Q: What does DFT (LDA) give for ordered Hf<sub>0.5</sub>Ti<sub>0.5</sub>N in P4/mmm?
A: The density of states within about 0.2 eV of the Fermi level is 0.382 states/eV per atom and the mean Fermi velocity is 7.793 10⁵ m/s.

Q: What does DFT-PBE give for ZrReS<sub>4</sub> in P-6m2?
A: The density of states within about 0.2 eV of the Fermi level is 0.598 states/eV per atom and the largest spin moment on one atom is 0.000 μB.

Q: What does DFT-PBEsol give for TaCo<sub>2</sub> in Fd-3m?
A: The density of states within about 0.2 eV of the Fermi level is 1.399 states/eV per atom, the spin polarisation near the Fermi level is -16.28 % and the largest spin moment on one atom is 0.305 μB.

Task: estimate the DFT (LDA) result for SnTiS<sub>4</sub> in P-4m2.
Answer: density of states within about 0.2 eV of the Fermi level 0.109 states/eV per atom

Q: What does DFT (LDA) give for ZrSeTe in P3m1?
A: The density of states within about 0.2 eV of the Fermi level is 0.266 states/eV per atom and the mean Fermi velocity is 4.239 10⁵ m/s.

Task: estimate the AM05 result for Cu<sub>2</sub>AgSn in Fm-3m.
Answer: density of states within about 0.2 eV of the Fermi level 0.220 states/eV per atom and mean Fermi velocity 12.05 10⁵ m/s

Q: What does PW91 give for TaNbAl6 in C2/m?
A: The density of states within about 0.2 eV of the Fermi level is 0.135 states/eV per atom.

Task: estimate the PBE+D3(BJ) result for Sn<sub>2</sub>SiO<sub>2</sub> in I-4m2.
Answer: density of states within about 0.2 eV of the Fermi level 0.347 states/eV per atom

Task: estimate the DFT-PBEsol result for SnNiPF in P4/mmm (under 8 GPa pressure).
Answer: density of states within about 0.2 eV of the Fermi level 0.909 states/eV per atom, mean Fermi velocity 2.563 10⁵ m/s, spin polarisation near the Fermi level -76.79 % and largest spin moment on one atom 0.625 μB

Task: estimate the BLYP result for Lu<sub>2</sub>CoZrO<sub>6</sub> in Fm-3m.
Answer: density of states within about 0.2 eV of the Fermi level 0.330 states/eV per atom, spin polarisation near the Fermi level 71.40 % and largest spin moment on one atom 0.642 μB

Q: What does revPBE give for Pt<sub>7</sub>Cu<sub>3</sub> in C2?
A: The density of states within about 0.2 eV of the Fermi level is 1.202 states/eV per atom.

Q: What does DFT-PBE give for Ti<sub>2</sub>NbN<sub>3</sub> in P-3m1 (uniaxial ε_[0001] = +1.5%, ε<sub>⊥</sub> = 0)?
A: The density of states within about 0.2 eV of the Fermi level is 0.460 states/eV per atom, the energy relative to the unstrained cell is 3.059 meV/atom and the uniaxial stress, positive in tension is 6.751 GPa.

Task: estimate the DFT-PBEsol result for LaFeSi in I4<sub>1</sub>md.
Answer: density of states within about 0.2 eV of the Fermi level 1.256 states/eV per atom, spin polarisation near the Fermi level -42.23 % and largest spin moment on one atom 1.700 μB

Task: estimate the DFT (LDA) result for NbBiCl in R3m (remark: doubtful).
Answer: density of states within about 0.2 eV of the Fermi level 0.502 states/eV per atom

Q: What does DFT-PBEsol give for CuZnS2 in P3m1?
A: The density of states within about 0.2 eV of the Fermi level is 0.457 states/eV per atom, the mean Fermi velocity is 4.032 10⁵ m/s, the shear modulus (Hill average) is 27.25 GPa, the Young's modulus (Hill average) is 73.90 GPa, the elastic constant C11 is 121.0 GPa and the elastic constant C12 is 68.10 GPa.

Task: estimate the PW91 result for ZrVW in Imma (under biaxial strain of -1.5% in the (001) plane).
Answer: density of states within about 0.2 eV of the Fermi level 1.133 states/eV per atom